Calculated properties

Be3Zn2Te5 (#119) by PBEsol -> volume per atom 24.3 A^3/atom